First-principles data

At the revPBE+D3(BJ) level, a neutral Al monovacancy (5-fold site) in BaAl4 (I4/mmm) (biaxial ε∥ = +1.5% on (001), 25 atoms/cell) shows a DOS within ~0.4 eV of EF of 0.340 states/eV per atom. According to DFT (PBE), a neutral Ni antisite on the Co site in CoNi2S4 (I4_1/amd) (supercell size: 28 atoms) has a DOS within ~0.4 eV of EF of 0.569 states/eV per atom. According to DFT (PBEsol), a neutral Ta monovacancy in ordered Ta0.25Nb0.75C (P-6m2) (supercell size: 32 atoms) (remark: doubtful: the average over energy may be far from the value at the Fermi level itself, and can even change the other way) has a DOS within ~0.4 eV of EF of 0.348 states/eV per atom. According to LAK, PtPd2Bi3 (R-3c) has a DOS within ~0.4 eV of EF of 0.480 states/eV per atom. At the rev-vdW-DF2 level, a Si substitutional on Ga in A15 Nb3Ga (1-in-8 replacement) shows a DOS within ~0.4 eV of EF of 1.228 states/eV per atom. According to DFT (PBEsol), V substituting for Ta (site 1 of 5) in Ta5NbN6 (Pm) (1 in 10) has a DOS within ~0.4 eV of EF of 0.141 states/eV per atom. According to PBE+D3(BJ), Sn2SSe2Te (P3m1) (under -1% of biaxial strain in the (0001) plane (on the ordered crystal's own axes)) has a DOS within ~0.4 eV of EF of 0.253 states/eV per atom. At the r2SCAN meta-GGA level, Mo6IrPt (Pm-3) shows a DOS within ~0.4 eV of EF of 1.039 states/eV per atom.